{"compound": "CuAu-type InGaAs2", "system": "Ir-on-Ga substitution, In and Ga in alternate (001) planes (the real alloy is mostly random), charge +2", "method": "r2SCAN meta-GGA", "remark": "such values missed their lab check; one k-point can split like atoms by about 0.3 eV", "initial-state EB(defective) − EB(pristine) for As 3d, averaged over 4 atoms 2.4 Å from the defect center [eV]": 0.85}